Calculated properties

crystal	symmetry	method	lowest optical-branch frequency at the BZ center (negative for an imaginary mode) [cm-1]
CoAgSn2	Pmn21	MACE-MPA-0 (machine-learned potential)	44.12